Computed values

1. interstitial nitrogen within the layer of free-standing single-layer 2H-WS2: DFT-HSE06 (remark: a charge is only barely stable) stable defect charge q (E_F = midgap) 0.00 e, upper limit of the stable charge-state range 1 e, lowest stable charge state -1 e
2. Ru substituting for S in free-standing monolayer 2H-MoS2: r2SCAN+rVV10 stable defect charge q (E_F = midgap) 0.00 e